Calculated properties

PtGa₂Te₄ (platinum gallium telluride) (I4/m), temperature: 300 / r²SCAN+rVV10 / lattice thermal conductivity in its best direction at 300 K by the Boltzmann equation in r2SCAN 7.45 W/(m K) / mean lattice thermal conductivity with one isotope of each element at 300 K by the Boltzmann equation in r2SCAN 7.21 W/(m K) / share of the heat-carrying phonons' scattering that is by four-phonon collisions at 300 K by the Boltzmann equation in r2SCAN 5.6 % / free path beyond which half of the heat is carried at 300 K by the Boltzmann equation in r2SCAN 94.0 nm / lattice thermal conductivity along a at 300 K by the Boltzmann equation in r2SCAN 7.45 W/(m K) / lattice thermal conductivity along b at 300 K by the Boltzmann equation in r2SCAN 7.45 W/(m K)
CsRb2TlRe4Te10 (R3), temperature: 300 / r²SCAN+rVV10 / lattice thermal conductivity in its best direction at 300 K by the Boltzmann equation in r2SCAN 0.16 W/(m K) / mean lattice thermal conductivity with one isotope of each element at 300 K by the Boltzmann equation in r2SCAN 0.16 W/(m K) / share of the heat-carrying phonons' scattering that is by four-phonon collisions at 300 K by the Boltzmann equation in r2SCAN 24.0 % / free path beyond which half of the heat is carried at 300 K by the Boltzmann equation in r2SCAN 10.5 nm / lattice thermal conductivity along a at 300 K by the Boltzmann equation in r2SCAN 0.16 W/(m K) / lattice thermal conductivity along b at 300 K by the Boltzmann equation in r2SCAN 0.16 W/(m K)
LiTiCoSi (lithium titanium cobalt silicide) (F4̄3m), temperature: 300 / DFT (r2SCAN) / lattice thermal conductivity in its best direction at 300 K by the Boltzmann equation in r2SCAN 32.65 W/(m K) / mean lattice thermal conductivity with one isotope of each element at 300 K by the Boltzmann equation in r2SCAN 33.60 W/(m K) / share of the heat-carrying phonons' scattering that is by four-phonon collisions at 300 K by the Boltzmann equation in r2SCAN 5.0 % / free path beyond which half of the heat is carried at 300 K by the Boltzmann equation in r2SCAN 53.1 nm / lattice thermal conductivity along a at 300 K by the Boltzmann equation in r2SCAN 32.65 W/(m K) / lattice thermal conductivity along b at 300 K by the Boltzmann equation in r2SCAN 32.65 W/(m K)
Ce₂Ta₃Nb₃S₁₂ (cerium tantalum niobium sulfide) (R32), temperature: 300 / DFT (r2SCAN) (remark: without scattering by spins) / lattice thermal conductivity in its best direction at 300 K by the Boltzmann equation in r2SCAN 14.25 W/(m K) / mean lattice thermal conductivity with one isotope of each element at 300 K by the Boltzmann equation in r2SCAN 11.02 W/(m K) / lattice thermal conductivity along a at 300 K by the Boltzmann equation in r2SCAN 14.25 W/(m K) / lattice thermal conductivity along b at 300 K by the Boltzmann equation in r2SCAN 14.25 W/(m K) / lattice thermal conductivity along c at 300 K by the Boltzmann equation in r2SCAN 3.98 W/(m K)
wurtzite AlN / DFT (r2SCAN) / lattice thermal conductivity in its best direction at 300 K by the Boltzmann equation in r2SCAN 349.45 W/(m K)
Th₂Pa₂O₉ (thorium protactinium oxide) (P3̄m1), temperature: 300 / DFT (r2SCAN) / lattice thermal conductivity in its best direction at 300 K by the Boltzmann equation in r2SCAN 6.71 W/(m K) / mean lattice thermal conductivity with one isotope of each element at 300 K by the Boltzmann equation in r2SCAN 5.88 W/(m K) / share of the heat-carrying phonons' scattering that is by four-phonon collisions at 300 K by the Boltzmann equation in r2SCAN 5.1 % / free path beyond which half of the heat is carried at 300 K by the Boltzmann equation in r2SCAN 20.8 nm / lattice thermal conductivity along a at 300 K by the Boltzmann equation in r2SCAN 6.71 W/(m K) / lattice thermal conductivity along b at 300 K by the Boltzmann equation in r2SCAN 6.71 W/(m K)
ScMo(BO3)2 (R-3), temperature: 300 / DFT (r2SCAN) (remark: without scattering by spins) / lattice thermal conductivity in its best direction at 300 K by the Boltzmann equation in r2SCAN 22.72 W/(m K) / mean lattice thermal conductivity with one isotope of each element at 300 K by the Boltzmann equation in r2SCAN 21.84 W/(m K) / lattice thermal conductivity along a at 300 K by the Boltzmann equation in r2SCAN 22.72 W/(m K) / lattice thermal conductivity along b at 300 K by the Boltzmann equation in r2SCAN 22.72 W/(m K) / lattice thermal conductivity along c at 300 K by the Boltzmann equation in r2SCAN 17.71 W/(m K)
LaSm3O4Te2 (P4mm), temperature: 300 / DFT (r2SCAN) / lattice thermal conductivity in its best direction at 300 K by the Boltzmann equation in r2SCAN 7.10 W/(m K) / mean lattice thermal conductivity with one isotope of each element at 300 K by the Boltzmann equation in r2SCAN 5.48 W/(m K) / share of the heat-carrying phonons' scattering that is by four-phonon collisions at 300 K by the Boltzmann equation in r2SCAN 9.6 % / free path beyond which half of the heat is carried at 300 K by the Boltzmann equation in r2SCAN 9.3 nm / lattice thermal conductivity along a at 300 K by the Boltzmann equation in r2SCAN 7.10 W/(m K) / lattice thermal conductivity along b at 300 K by the Boltzmann equation in r2SCAN 7.10 W/(m K)
Tl4Zr3Te8 (P4132), temperature: 300 / r²SCAN+rVV10 / lattice thermal conductivity in its best direction at 300 K by the Boltzmann equation in r2SCAN 0.42 W/(m K) / mean lattice thermal conductivity with one isotope of each element at 300 K by the Boltzmann equation in r2SCAN 0.42 W/(m K) / share of the heat-carrying phonons' scattering that is by four-phonon collisions at 300 K by the Boltzmann equation in r2SCAN 17.4 % / free path beyond which half of the heat is carried at 300 K by the Boltzmann equation in r2SCAN 16.6 nm / lattice thermal conductivity along a at 300 K by the Boltzmann equation in r2SCAN 0.42 W/(m K) / lattice thermal conductivity along b at 300 K by the Boltzmann equation in r2SCAN 0.42 W/(m K)
Gd₃PSe₃ (Pm3̄m), temperature: 300 / DFT (r2SCAN) (remark: without scattering by spins) / lattice thermal conductivity in its best direction at 300 K by the Boltzmann equation in r2SCAN 5.75 W/(m K) / mean lattice thermal conductivity with one isotope of each element at 300 K by the Boltzmann equation in r2SCAN 5.84 W/(m K) / lattice thermal conductivity along a at 300 K by the Boltzmann equation in r2SCAN 5.75 W/(m K) / lattice thermal conductivity along b at 300 K by the Boltzmann equation in r2SCAN 5.75 W/(m K) / lattice thermal conductivity along c at 300 K by the Boltzmann equation in r2SCAN 5.75 W/(m K)
La₂Si₂As₂P₃H (P2₁) / DFT (r2SCAN) / lattice thermal conductivity in its best direction at 300 K by the Boltzmann equation in r2SCAN 6.38 W/(m K)
BeGa2O4 (R-3), temperature: 300 / DFT (r2SCAN) / lattice thermal conductivity in its best direction at 300 K by the Boltzmann equation in r2SCAN 19.47 W/(m K) / mean lattice thermal conductivity with one isotope of each element at 300 K by the Boltzmann equation in r2SCAN 14.35 W/(m K) / share of the heat-carrying phonons' scattering that is by four-phonon collisions at 300 K by the Boltzmann equation in r2SCAN 4.7 % / free path beyond which half of the heat is carried at 300 K by the Boltzmann equation in r2SCAN 108.4 nm / lattice thermal conductivity along a at 300 K by the Boltzmann equation in r2SCAN 11.58 W/(m K) / lattice thermal conductivity along b at 300 K by the Boltzmann equation in r2SCAN 11.58 W/(m K)
Cs₂Cd₃Te₄ (cesium cadmium telluride) (P2/c) / r²SCAN+rVV10 / lattice thermal conductivity in its best direction at 300 K by the Boltzmann equation in r2SCAN 0.60 W/(m K)
NiAs-type MgSe (P63/mmc), temperature: 300 / DFT (r2SCAN) / lattice thermal conductivity in its best direction at 300 K by the Boltzmann equation in r2SCAN 6.11 W/(m K) / mean lattice thermal conductivity with one isotope of each element at 300 K by the Boltzmann equation in r2SCAN 5.06 W/(m K) / share of the heat-carrying phonons' scattering that is by four-phonon collisions at 300 K by the Boltzmann equation in r2SCAN 9.1 % / free path beyond which half of the heat is carried at 300 K by the Boltzmann equation in r2SCAN 11.3 nm / lattice thermal conductivity along a at 300 K by the Boltzmann equation in r2SCAN 4.29 W/(m K) / lattice thermal conductivity along b at 300 K by the Boltzmann equation in r2SCAN 4.29 W/(m K)